Crystal  Space group  Method  Intrinsic resistivity at 300 K [uOhm cm]  experimental value
orthorhombic W3VCN3  Pmm2, No. 25  r2SCAN  21  -
Mo  -  PBEsol  5  resistivity = 5.2 μΩ cm (293 K)
hexagonal AlRuTi4C2  P-6m2, No. 187  PBEsol  59  -
tetragonal RuMoHf2  P4/mmm, No. 123  PBEsol  10  -